With LDA, we obtain for ordered Mg0.5Hg0.5Se (space group No. 123) (at p = 1.5 GPa) a density of states N(E) averaged over approximately EF ± 0.2 eV of 0.245 states/eV per atom and an average band velocity magnitude at EF of 6.827 10⁵ m/s.
With PBE, we obtain for Pt3Cd3Ga2 (space group No. 25) (-0.8% axial strain in the [001] direction) a density of states N(E) averaged over approximately EF ± 0.2 eV of 0.338 states/eV per atom, a strain energy per atom of 0.228 meV atom⁻¹ and a tension-positive uniaxial stress of -0.384 GPa.
Calculations on HfMoN2 (space group No. 187) (at p = 10 GPa) with rev-vdW-DF2 yield a density of states N(E) averaged over approximately EF ± 0.2 eV of 0.302 states/eV per atom and an average band velocity magnitude at EF of 2.475 10⁵ m/s.
With PBE, we obtain for ordered Sn0.5Ge0.5 (space group No. 216) (remark: doubtful) a density of states N(E) averaged over approximately EF ± 0.2 eV of 0.061 states/eV per atom.
Calculations on CrNiSb (space group No. 189) ((0001) plane strained biaxially by +0.5%) with PBEsol yield a density of states N(E) averaged over approximately EF ± 0.2 eV of 0.431 states/eV per atom, a DOS spin polarization near EF of 7.88 %, a maximum atom-resolved spin moment of 3.085 Bohr magnetons, a strain energy per atom of 0.197 meV atom⁻¹ and an average in-plane normal stress (+ tensile, − compressive) of 0.622 GPa.
Calculations on hcp Re (space group No. 194) (uniaxial ε_[1-100] = +1.6%, ε⊥ = 0) with PBE yield a density of states N(E) averaged over approximately EF ± 0.2 eV of 0.852 states/eV per atom, a strain energy per atom of 6.393 meV atom⁻¹ and a tension-positive uniaxial stress of 9.140 GPa.
With PBE, we obtain for MnFe4Co3 (space group Pm) (-1.5% uniaxial strain along [001]) a density of states N(E) averaged over approximately EF ± 0.2 eV of 0.880 states/eV per atom, a DOS spin polarization near EF of 4.13 % and a maximum atom-resolved spin moment of 2.567 Bohr magnetons.
Calculations on CeCdCuO4 (space group No. 107) (+1% axial strain in the [110] direction) with PBEsol yield a density of states N(E) averaged over approximately EF ± 0.2 eV of 0.164 states/eV per atom, a strain energy per atom of 0.889 meV atom⁻¹ and a tension-positive uniaxial stress of 2.533 GPa.
Calculations on ordered Hf0.5Zr0.25Ti0.25N (space group No. 10) (+2% equibiaxial strain in (001), other strain components zero) with optB88-vdW yield a density of states N(E) averaged over approximately EF ± 0.2 eV of 0.383 states/eV per atom.
With PBEsol, we obtain for WReSe4 (space group P-6m2) (at 2 GPa) a density of states N(E) averaged over approximately EF ± 0.2 eV of 0.517 states/eV per atom.
Calculations on half-Heusler NbCoSb with r2SCAN yield a density of states N(E) averaged over approximately EF ± 0.2 eV of 1.283 states/eV per atom and an average band velocity magnitude at EF of 2.343 10⁵ m/s.
With r2SCAN, we obtain for NiHg4 (space group Im-3m) (at 1.5 GPa) a density of states N(E) averaged over approximately EF ± 0.2 eV of 0.229 states/eV per atom.
With PBE, we obtain for ordered W0.5Mo0.5Co3 (space group No. 187) (+1% axial strain in the [0001] direction) a density of states N(E) averaged over approximately EF ± 0.2 eV of 0.727 states/eV per atom, a DOS spin polarization near EF of -10.90 %, a maximum atom-resolved spin moment of 0.394 Bohr magnetons, a strain energy per atom of 1.545 meV atom⁻¹ and a tension-positive uniaxial stress of 4.301 GPa.
Calculations on CdGeCO (space group R3m) (on the lattice of SnGeCO) with PBEsol yield a density of states N(E) averaged over approximately EF ± 0.2 eV of 0.512 states/eV per atom and an average band velocity magnitude at EF of 3.116 10⁵ m/s.
With PBEsol, we obtain for ordered NbAs0.5P0.5 (space group No. 44) ((001) plane strained biaxially by +0.8%) (remark: doubtful) a density of states N(E) averaged over approximately EF ± 0.2 eV of 0.171 states/eV per atom and an average band velocity magnitude at EF of 3.183 10⁵ m/s.
With PBEsol, we obtain for CuMg (space group No. 221) (shear strain of +2.25% between the [001] and [110] directions) a density of states N(E) averaged over approximately EF ± 0.2 eV of 0.290 states/eV per atom, an average band velocity magnitude at EF of 11.57 10⁵ m/s, a strain energy per atom of 1.452 meV atom⁻¹ and a shearing stress (τ) of 1.447 GPa.